According to vdW-DF3-opt2, AgInZr [No. 194] has a density of states within about 0.2 eV of the Fermi energy of 0.742 states/eV per atom.

At the r2SCAN level, CaIrO6Rh [No. 149] (at the lattice parameters of BaIrRhO6) shows a density of states within about 0.2 eV of the Fermi energy of 0.598 states/eV per atom, a degree of spin polarisation around E_F of 65.69 % and a maximum atom-resolved spin moment of 0.891 μ_B.